Er2Ni2Pb (010) (space group Cmmm, No. 65) by RPBE → adsorption energy of N by RPBE -0.78 eV
Ni2Ir2Pt (001) (space group I4/mmm, No. 139) by RPBE → adsorption energy of N by RPBE -0.18 eV, adsorption energy of O by RPBE 0.44 eV, adsorption energy of N less that of O by RPBE -0.62 eV
hP6-tungsten diboride (0001) by RPBE → adsorption energy of N by RPBE -2.04 eV, adsorption energy of O by RPBE -1.73 eV, adsorption energy of N less that of O by RPBE -0.31 eV
SrCoN (110) (space group Cmcm, No. 63) by RPBE → adsorption energy of N by RPBE 0.44 eV
A15 Nb3Ga (100) by RPBE → adsorption energy of N by RPBE -2.21 eV
OsRh2Ir2 (105) (space group I4/mmm, No. 139) by RPBE → adsorption energy of N by RPBE -0.32 eV, adsorption energy of O by RPBE 0.45 eV, adsorption energy of N less that of O by RPBE -0.77 eV
Sm2Pd2Pb (201) (space group P4/mbm, No. 127) by RPBE → adsorption energy of N by RPBE 0.16 eV
EuRu2CP (110) (space group Cmcm, No. 63) by RPBE → adsorption energy of N by RPBE -0.86 eV, adsorption energy of O by RPBE -0.97 eV, adsorption energy of N less that of O by RPBE 0.11 eV
LaZn2 (space group Imma), (011) surface by RPBE → adsorption energy of N by RPBE -1.05 eV
Tm2Mo2C3 (001) (space group C2/m, No. 12) by RPBE → adsorption energy of N by RPBE -0.89 eV